O4 Si1 Sn1 (space group Cmmm, orthorhombic), +1.5% biaxial strain in the (001) plane
functional: PET-OMat-S (machine-learned potential)
energy relative to the unstrained cell: 5.024 meV/atom
mean in-plane stress, positive in tension: 5.131 GPa

Mo1 Se1 Te1, free-standing 2D crystal, +0.75% uniaxial strain in its plane, at right angles to a shortest lattice vector
functional: rSCAN
energy relative to the unstrained cell: 0.483 meV/atom
uniaxial stress, positive in tension: 0.704 N/m

Li3 O4 Sb1 (space group I4/mmm, tetragonal), +1.6% biaxial strain in the (001) plane
functional: vdW-DF-cx
energy relative to the unstrained cell: 4.304 meV/atom
mean in-plane stress, positive in tension: 4.267 GPa

Mo3 S6 Se2 W1 (space group P3m1, trigonal), +3% biaxial strain in the (0001) plane, other dimensions held
functional: GFN1-xTB (tight binding)
remark: doubtful: it relaxed to a cell whose proportions differ from the given one's by over 8%
energy relative to the unstrained cell: 18.23 meV/atom
mean in-plane stress, positive in tension: 5.143 GPa

Cu2 In1 O4 Sc1 (space group P-3m1, trigonal), -3% biaxial strain in the (0001) plane
functional: PET-OMAD-S+D3(BJ) (machine-learned potential)
energy relative to the unstrained cell: 15.96 meV/atom
mean in-plane stress, positive in tension: -6.908 GPa

Cr1 O6 W1, free-standing 2D crystal, +3% biaxial strain in its plane
functional: PET-MAD-S 1.6 (machine-learned potential)
energy relative to the unstrained cell: 12.23 meV/atom
mean in-plane stress, positive in tension: 3.522 N/m

monoclinic Li2MnO3, -1.6% uniaxial strain along [010]
functional: CHGNet 0.3.0 (machine-learned potential)
energy relative to the unstrained cell: 1.025 meV/atom
uniaxial stress, positive in tension: -2.562 GPa

beta-NaS, +0.5% uniaxial strain along [0001]
functional: PBE+D4
energy relative to the unstrained cell: 0.082 meV/atom
uniaxial stress, positive in tension: 0.242 GPa

Ge1 Si13 (space group Cm, monoclinic), -4.5% biaxial strain in the (001) plane
functional: MACE-MPA-0 (machine-learned potential)
energy relative to the unstrained cell: 40.27 meV/atom
mean in-plane stress, positive in tension: -7.042 GPa

Hf1 Nb2 O8 Zr1 (space group Amm2, orthorhombic), +2% biaxial strain in the (001) plane, other dimensions held
functional: r²SCAN
energy relative to the unstrained cell: 16.29 meV/atom
mean in-plane stress, positive in tension: 11.99 GPa

Al3 As2 Sb1 (space group P3m1, trigonal), +2.25% shear strain between [11-20] and [1-100]
functional: PBE
energy relative to the unstrained cell: 1.547 meV/atom
shear stress: 0.855 GPa

PtAgCuAl (space group Pmmm), +2.4% uniaxial strain along [001]
functional: EAM (force field)
remark: doubtful: it relaxed to a cell whose proportions differ from the given one's by over 8%
energy relative to the unstrained cell: 2.616 meV/atom
uniaxial stress, positive in tension: 2.431 GPa